formula  case  functional  remark  result
surface reaction CCHCH2CHCCH2CH2CHO* + O* ⟶ CCHCH2CCCH2CH2CHO* + OH* on the Ru(0001) slab  -  rev-vdW-DF2  -  d(C–H) at the transition state for the bond being cleaved 1.40 Å; transition-state H–O distance for the bond being formed 1.32 Å; magnitude of the imaginary vibrational wavenumber at the saddle point, slab kept rigid 1376 cm^-1; net Bader charge of the adsorbate at the transition state -2.04 e; ZPE correction to the forward barrier -0.07 eV
decomposition of surface-bound Ir(CH2CHCH2) to surface-bound Ir(CH2CHCH) and hydrogen adatom on Ir(211)  -  rev-vdW-DF2  -  d(C–H) at the transition state for the bond being cleaved 1.59 Å; magnitude of the imaginary vibrational wavenumber at the saddle point, slab kept rigid 808 cm^-1; net Bader charge of the adsorbate at the transition state -0.11 e; ZPE correction to the forward barrier -0.16 eV
the reaction cyclo[CCCHCHCHCH]* + O* → cyclo[CCCCHCHCH]* + OH* on Rh(211)  -  rev-vdW-DF2  -  d(C–H) at the transition state for the bond being cleaved 1.37 Å; transition-state H–O distance for the bond being formed 1.26 Å; magnitude of the imaginary vibrational wavenumber at the saddle point, slab kept rigid 1417 cm^-1; net Bader charge of the adsorbate at the transition state -1.01 e; ZPE correction to the forward barrier -0.16 eV
HCHO* → HCO* + H* on Co/Si-terminated CoSi2(110)  -  rev-vdW-DF2  -  d(C–H) at the transition state for the bond being cleaved 1.72 Å; magnitude of the imaginary vibrational wavenumber at the saddle point, slab kept rigid 644 cm^-1; net Bader charge of the adsorbate at the transition state -1.35 e; ZPE correction to the forward barrier -0.18 eV
reaction Mo((CH3)3CN)2(N(CH3)2)2* → Mo(CH3C(CH2)(CH3)N)((CH3)3CN)(N(CH3)2)2* + H* on Mo(110) precovered with 3.4 C2H5 per nm²  surface cell area 1.75 nm²  rev-vdW-DF2  the layer rearranges into a higher form than its reference, and a lower one may exist  d(C–H) at the transition state for the bond being cleaved 1.54 Å; magnitude of the imaginary vibrational wavenumber at the saddle point, slab kept rigid 1114 cm^-1; net Bader charge of the adsorbate at the transition state -2.01 e; ZPE correction to the forward barrier -0.19 eV
reaction Ni(EtCp)2* → Ni(cyclo[C(CHCH3)CHCHCHCH])(EtCp)* + H* on Ni/Si-terminated NiSi(111)  -  rev-vdW-DF2  -  d(C–H) at the transition state for the bond being cleaved 1.68 Å; magnitude of the imaginary vibrational wavenumber at the saddle point, slab kept rigid 551 cm^-1; net Bader charge of the adsorbate at the transition state -0.77 e; ZPE correction to the forward barrier -0.17 eV
the reaction CH3NCH2* → CH3NCH* + H* on Al-terminated θ-CuAl2(001)  -  rev-vdW-DF2  -  d(C–H) at the transition state for the bond being cleaved 1.69 Å; magnitude of the imaginary vibrational wavenumber at the saddle point, slab kept rigid 462 cm^-1; net Bader charge of the adsorbate at the transition state -1.61 e; ZPE correction to the forward barrier -0.16 eV
reaction Ti(N(CH3)2)3(Cp)* → Ti(cyclo[CCHCHCHCH])(N(CH3)2)3* + H* on Al-terminated Al3Ti(110)  -  rev-vdW-DF2  -  d(C–H) at the transition state for the bond being cleaved 1.39 Å; magnitude of the imaginary vibrational wavenumber at the saddle point, slab kept rigid 660 cm^-1; net Bader charge of the adsorbate at the transition state -1.63 e; ZPE correction to the forward barrier -0.18 eV